Formula	Method	Remark	Defect segregation energy with respect to bulk RhAl (negative = bound) [eV]
Σ3 (112)[1-10] symmetric tilt grain-boundary diffusion of the substitutional Si–vacancy pair, vacancy on Rh sites, in CsCl-type RhAl	r2SCAN	not checked against measurements; the defect's lowest form includes an antisite, and might come apart	-1.77